Formula  Case  Method  Remark  Computed band gap (counting any defect levels) [eV]
Gd-doped zinc-blende Al₀.₆₇Sc₀.₃₃N (2.08% of cations replaced)  zero pressure, one Al₃₁Sc₁₆GdN₄₈ SQS  HSE06 on r²SCAN+rVV10 geometries  this method missed its lab check; 4f levels left out  3.83
monoclinic (P21/c) HfO2 with C on 6.25% of the cation sites  stress-free, one quasi-random Hf30C2O64 cell  HSE06 on r²SCAN+rVV10 geometries  not checked against measurements  5.75